DFT results

With GGA-PBEsol, we obtain for Ta2V2C3 (space group R3m) a single-crystal elastic constant C33 of 476.3 GPa, a single-crystal elastic constant C44 of 68.88 GPa, a Poisson's ratio (Hill) of 0.319, an isotropic aggregate VP of 6.305 km/s, a transverse wave speed cT in a polycrystalline solid of 3.250 km/s and a ΘD (elastic) of 488.5 K.
With GGA-PBEsol, we obtain for SrMg2P2 (space group P-3m1) a single-crystal elastic constant C33 of 101.7 GPa, a single-crystal elastic constant C44 of 48.25 GPa, a Poisson's ratio (Hill) of 0.203, an isotropic aggregate VP of 6.296 km/s, a transverse wave speed cT in a polycrystalline solid of 3.845 km/s and a ΘD (elastic) of 446.1 K.
With HSE, we obtain for IrPdNi2Si2 (space group P4mm) a single-crystal elastic constant C33 of 399.3 GPa, a single-crystal elastic constant C44 of 97.65 GPa, a Poisson's ratio (Hill) of 0.351, an isotropic aggregate VP of 5.673 km/s, a transverse wave speed cT in a polycrystalline solid of 2.716 km/s and a ΘD (elastic) of 394.8 K.
Calculations on Rb2HfCl4Br2 (space group I4/m) with GGA-PBEsol yield a single-crystal elastic constant C33 of 14.55 GPa, a single-crystal elastic constant C44 of 4.85 GPa, a Poisson's ratio (Hill) of 0.287, an isotropic aggregate VP of 2.032 km/s, a transverse wave speed cT in a polycrystalline solid of 1.110 km/s and a ΘD (elastic) of 117.8 K.
Calculations on MgIn2S4 (space group P-42m) with GGA-PBEsol yield a single-crystal elastic constant C33 of 44.21 GPa, a single-crystal elastic constant C44 of 24.71 GPa, a Poisson's ratio (Hill) of 0.286, an isotropic aggregate VP of 4.026 km/s, a transverse wave speed cT in a polycrystalline solid of 2.202 km/s and a ΘD (elastic) of 251.3 K.
With HSE06+D3(BJ), we obtain for TiWSSe3 (space group P3m1) a single-crystal elastic constant C33 of 77.77 GPa, a single-crystal elastic constant C44 of 18.99 GPa and a Poisson's ratio (Hill) of 0.234.
With GGA-PBEsol, we obtain for SrLaAg2Ga2 (space group P-3m1) a single-crystal elastic constant C33 of 43.54 GPa, a single-crystal elastic constant C44 of 15.84 GPa, a Poisson's ratio (Hill) of 0.330, an isotropic aggregate VP of 3.276 km/s, a transverse wave speed cT in a polycrystalline solid of 1.652 km/s and a ΘD (elastic) of 191.1 K.
With LC-ωPBE, we obtain for BaCaOSe (space group P63mc) a single-crystal elastic constant C33 of 66.26 GPa, a single-crystal elastic constant C44 of 25.84 GPa, a Poisson's ratio (Hill) of 0.317, an isotropic aggregate VP of 4.256 km/s, a transverse wave speed cT in a polycrystalline solid of 2.203 km/s and a ΘD (elastic) of 243.4 K.
Calculations on Ta6WPt (space group I4/mmm) with GGA-PBEsol yield a single-crystal elastic constant C33 of 311.9 GPa, a single-crystal elastic constant C44 of 117.0 GPa, a Poisson's ratio (Hill) of 0.327, an isotropic aggregate VP of 4.495 km/s, a transverse wave speed cT in a polycrystalline solid of 2.278 km/s and a ΘD (elastic) of 295.7 K.
Calculations on Au2In3Ag (space group R3m) with GGA-PBEsol yield a single-crystal elastic constant C33 of 107.9 GPa, a single-crystal elastic constant C44 of 12.20 GPa, a polarization-averaged intraband plasma energy of 7.019 eV, an unscreened plasma energy in the basal plane of 7.253 eV, an ωp ∥ c of 6.528 eV and a product of resistivity and electron mean free path, averaged over directions of 11.81 10⁻¹⁶ Ω m².
With GGA-PBEsol, we obtain for Ta5TiCN5 (space group P3m1) a single-crystal elastic constant C33 of 836.0 GPa, a single-crystal elastic constant C44 of 190.2 GPa, a Poisson's ratio (Hill) of 0.227, an isotropic aggregate VP of 6.820 km/s, a transverse wave speed cT in a polycrystalline solid of 4.052 km/s and a ΘD (elastic) of 608.8 K.
With LDA, we obtain for TiSb2O6F2 (space group P-3) a single-crystal elastic constant C33 of 51.26 GPa, a single-crystal elastic constant C44 of 8.55 GPa and a Poisson's ratio (Hill) of 0.344.
Calculations on NbPt3 (space group P63/mmc) with HSE yield a single-crystal elastic constant C33 of 448.4 GPa, a single-crystal elastic constant C44 of 77.62 GPa, a highest zone-center phonon frequency of the computed cell of 190.6 cm-1, a Poisson's ratio (Hill) of 0.324, an isotropic aggregate VP of 4.857 km/s and a transverse wave speed cT in a polycrystalline solid of 2.477 km/s.
With GGA-PBEsol, we obtain for MgBi2ZrO6 (space group R-3) a single-crystal elastic constant C33 of 149.5 GPa, a single-crystal elastic constant C44 of 57.30 GPa, a Poisson's ratio (Hill) of 0.255, an isotropic aggregate VP of 4.677 km/s, a transverse wave speed cT in a polycrystalline solid of 2.682 km/s and a ΘD (elastic) of 372.0 K.
Calculations on LuCuO2 (space group R-3m) with N12 yield a single-crystal elastic constant C33 of 310.7 GPa, a single-crystal elastic constant C44 of 16.06 GPa and a Poisson's ratio (Hill) of 0.363.
Calculations on In2Se5 (space group I4/m) with GGA-PBEsol yield a single-crystal elastic constant C33 of 78.61 GPa, a single-crystal elastic constant C44 of 10.53 GPa, a Poisson's ratio (Hill) of 0.216, an isotropic aggregate VP of 2.855 km/s, a transverse wave speed cT in a polycrystalline solid of 1.718 km/s and a ΘD (elastic) of 189.6 K.
Calculations on NbRh2 (space group P63/mmc) with GGA-PBEsol yield a single-crystal elastic constant C33 of 414.1 GPa, a single-crystal elastic constant C44 of 39.54 GPa, a polarization-averaged intraband plasma energy of 3.885 eV, an unscreened plasma energy in the basal plane of 3.324 eV, an ωp ∥ c of 4.817 eV and a product of resistivity and electron mean free path, averaged over directions of 10.49 10⁻¹⁶ Ω m².
With LDA, we obtain for SrIn2H2 (space group P-3m1) a single-crystal elastic constant C33 of 51.55 GPa, a single-crystal elastic constant C44 of 33.37 GPa, a Poisson's ratio (Hill) of 0.210, an isotropic aggregate VP of 3.854 km/s, a transverse wave speed cT in a polycrystalline solid of 2.334 km/s and a ΘD (elastic) of 293.6 K.
Calculations on Ti4TaMo3Al2 (space group P4mm) with GGA-PBEsol yield a single-crystal elastic constant C33 of 228.8 GPa, a single-crystal elastic constant C44 of 36.69 GPa, a Poisson's ratio (Hill) of 0.353, an isotropic aggregate VP of 5.489 km/s, a transverse wave speed cT in a polycrystalline solid of 2.619 km/s and a ΘD (elastic) of 349.4 K.
With LDA, we obtain for BaCd2O3 (space group P-3m1) a single-crystal elastic constant C33 of 182.7 GPa, a single-crystal elastic constant C44 of 53.51 GPa, a Poisson's ratio (Hill) of 0.346, an isotropic aggregate VP of 4.965 km/s, a transverse wave speed cT in a polycrystalline solid of 2.410 km/s and a ΘD (elastic) of 329.5 K.
With optB88-vdW, we obtain for Rb3WO3F3 (space group R3) a single-crystal elastic constant C33 of 43.23 GPa, a single-crystal elastic constant C44 of 13.09 GPa, a Poisson's ratio (Hill) of 0.373, an isotropic aggregate VP of 3.310 km/s, a transverse wave speed cT in a polycrystalline solid of 1.489 km/s and a ΘD (elastic) of 187.4 K.
With GGA-PBEsol, we obtain for Sc8Zr2LiZn (space group I4/mmm) a single-crystal elastic constant C33 of 90.81 GPa, a single-crystal elastic constant C44 of 49.65 GPa, a Poisson's ratio (Hill) of 0.260, an isotropic aggregate VP of 5.312 km/s, a transverse wave speed cT in a polycrystalline solid of 3.024 km/s and a ΘD (elastic) of 358.6 K.
Calculations on PbGe4SiN8 (space group R3m) with GGA-PBEsol yield a single-crystal elastic constant C33 of 442.1 GPa, a single-crystal elastic constant C44 of 134.1 GPa, a Poisson's ratio (Hill) of 0.225, an isotropic aggregate VP of 7.513 km/s, a transverse wave speed cT in a polycrystalline solid of 4.477 km/s and a ΘD (elastic) of 673.1 K.
Calculations on IrAlF6 (space group R-3) with GGA-PBEsol yield a single-crystal elastic constant C33 of 109.1 GPa, a single-crystal elastic constant C44 of 73.41 GPa, a Poisson's ratio (Hill) of 0.167, an isotropic aggregate VP of 4.090 km/s, a transverse wave speed cT in a polycrystalline solid of 2.587 km/s and a ΘD (elastic) of 376.1 K.
With GGA-PBEsol, we obtain for InGa4Al2As7 (space group R3m) a single-crystal elastic constant C33 of 137.0 GPa, a single-crystal elastic constant C44 of 33.94 GPa, a Poisson's ratio (Hill) of 0.259, a theoretical Vickers hardness (Hv, empirical model) of 5.852 GPa, an isotropic aggregate VP of 4.923 km/s and a transverse wave speed cT in a polycrystalline solid of 2.809 km/s.
With GGA-PBEsol, we obtain for Nb3WMo4 (space group P4/mmm) a single-crystal elastic constant C33 of 424.4 GPa, a single-crystal elastic constant C44 of 76.03 GPa, a Poisson's ratio (Hill) of 0.326, an isotropic aggregate VP of 5.883 km/s, a transverse wave speed cT in a polycrystalline solid of 2.988 km/s and a ΘD (elastic) of 394.9 K.
With LDA, we obtain for Pb2BO3Br (space group P321) a single-crystal elastic constant C33 of 41.87 GPa, a single-crystal elastic constant C44 of 16.71 GPa, a Poisson's ratio (Hill) of 0.305, an isotropic aggregate VP of 2.977 km/s, a transverse wave speed cT in a polycrystalline solid of 1.576 km/s and a ΘD (elastic) of 195.4 K.
With WC, we obtain for LaZn2Al2 (space group P4/mmm) a single-crystal elastic constant C33 of 155.9 GPa, a single-crystal elastic constant C44 of 85.19 GPa, a Poisson's ratio (Hill) of 0.182, an isotropic aggregate VP of 5.671 km/s, a transverse wave speed cT in a polycrystalline solid of 3.535 km/s and a ΘD (elastic) of 432.2 K.
With GGA-PBEsol, we obtain for Ti4AuAg (space group P4/mmm) a single-crystal elastic constant C33 of 166.7 GPa, a single-crystal elastic constant C44 of 88.72 GPa, a Poisson's ratio (Hill) of 0.333, an isotropic aggregate VP of 4.973 km/s, a transverse wave speed cT in a polycrystalline solid of 2.491 km/s and a ΘD (elastic) of 326.1 K.
Calculations on NbWSe2Te2 (space group P3m1) with rVV10 yield a single-crystal elastic constant C33 of 53.76 GPa, a single-crystal elastic constant C44 of 7.63 GPa and a Poisson's ratio (Hill) of 0.287.
With GGA-PBEsol, we obtain for HfTi3Al2 (space group P-3m1) a single-crystal elastic constant C33 of 217.2 GPa, a single-crystal elastic constant C44 of 71.11 GPa, a Poisson's ratio (Hill) of 0.257, an isotropic aggregate VP of 5.887 km/s, a transverse wave speed cT in a polycrystalline solid of 3.368 km/s and a ΘD (elastic) of 434.2 K.
With GGA-PBEsol, we obtain for SrZn2AlGe (space group I4mm) a single-crystal elastic constant C33 of 124.5 GPa, a single-crystal elastic constant C44 of 50.51 GPa, a polarization-averaged intraband plasma energy of 4.548 eV, an unscreened plasma energy in the basal plane of 5.094 eV, an ωp ∥ c of 3.186 eV and a product of resistivity and electron mean free path, averaged over directions of 20.66 10⁻¹⁶ Ω m².